## amorphous gallium zinc oxide with an atomic Ga:Zn ratio of 5:1, O atom (neighbours Ga at 1.77 Å (which has 4 O), Ga at 1.79 Å (4 O)), defect-free, melt-quenched sample 2, broadened by 1 eV, energy scale aligned to the experimental peak of ZnO
r2SCAN with half a core hole results
remark: such values missed their lab check; a learned potential made the glass
photon energy at which the O K-edge absorption cross section first reaches 0.25 Mb: 531.81 eV
O K-edge XAS centroid (528–548 eV): 538.79 eV
O K-edge XAS peak position (1st of 3 peaks): 536.2 eV
absorption peak position E_peak at the O K edge (peak 2 of 3): 538.4 eV
oxygen K-edge NEXAFS peak position (3rd peak out of 3): 542.0 eV

## non-crystalline In–Ga–Zn oxide with [In]:[Ga]:[Zn] = 2:1:3, O atom (neighbours Ga at 1.85 Å (which has 4 O), Zn at 2.06 Å (3 O), In at 2.12 Å (5 O), Zn at 2.16 Å (4 O); 2.47 Å from the defect) at an O vacancy (charge 0; the missing O was bonded to 1 Ga and 2 Zn; nearest metals Ga at 1.4 Å, Zn at 1.5 Å, Zn at 2.1 Å, Zn at 3.1 Å and In at 3.5 Å), 1 eV broadening, energies calibrated against the measured ZnO peak
r2SCAN with half a core hole results
remark: such values missed their lab check; a learned potential made the glass
photon energy at which the O K-edge absorption cross section first reaches 0.25 Mb: 531.76 eV
O K-edge XAS centroid (528–548 eV): 538.93 eV
O K-edge XAS peak position (1st of 3 peaks): 534.8 eV
absorption peak position E_peak at the O K edge (peak 2 of 3): 537.3 eV
oxygen K-edge NEXAFS peak position (3rd peak out of 3): 540.7 eV

## non-crystalline In–Ga–Zn oxide with [In]:[Ga]:[Zn] = 2:3:1, O atom (neighbours Ga at 1.88 Å (which has 4 O), In at 2.13 Å (5 O), In at 2.17 Å (6 O); 2.78 Å from the defect) at an O vacancy (charge +2; the missing O was bonded to 2 In, 1 Ga and 1 Zn; nearest metals In at 2.0 Å, Zn at 2.0 Å, In at 2.4 Å, Ga at 2.6 Å and Ga at 3.6 Å), 1 eV broadening, energies calibrated against the measured ZnO peak
r2SCAN with a full core hole results
remark: such values missed their lab check; a learned potential made the glass
photon energy at which the O K-edge absorption cross section first reaches 0.25 Mb: 531.36 eV
O K-edge XAS centroid (528–548 eV): 538.42 eV
O K-edge XAS peak position (1st of 4 peaks): 532.9 eV
absorption peak position E_peak at the O K edge (peak 2 of 4): 535.0 eV
oxygen K-edge NEXAFS peak position (3rd peak out of 4): 538.0 eV
location of the 4th of 4 maxima in the O K-edge absorption cross-section: 545.2 eV

## amorphous indium gallium oxide with an atomic In:Ga ratio of 1:5, O atom (neighbours Ga at 1.86 Å (which has 4 O), Ga at 1.86 Å (4 O), In at 2.13 Å (5 O)), defect-free, melt-quenched sample 3, broadened by 1 eV, energy scale aligned to the experimental peak of ZnO
r2SCAN with half a core hole results
remark: such values missed their lab check; a learned potential made the glass
photon energy at which the O K-edge absorption cross section first reaches 0.25 Mb: 532.69 eV
O K-edge XAS centroid (528–548 eV): 538.94 eV
O K-edge XAS peak position (1st of 2 peaks): 536.9 eV
absorption peak position E_peak at the O K edge (peak 2 of 2): 539.8 eV